Simulation summary

[DFT-PBE] Rb3Ca2H7 [I4/mmm]: heat of formation = -0.35 eV per atom